reaction of RuCl₄ with SiH₂Cl₂ to form Ru(SiHCl₂)Cl₃ and HCl in the gas phase
functional: ωB97X-D3(BJ)
H-Si distance (reacting bond in the second reactant): 1.47 Å
H-Si Mayer bond order (reacting bond in the second reactant): 0.94